Computed values

Crystal  Space group  Functional  Remark  Relative energy E_rel (reference: R-3 structure) [meV atom⁻¹]
orthorhombic rubidium germanium chloride  Amm2, #38  LDA  doubtful: it includes the strain energy of another functional's geometry  -64.20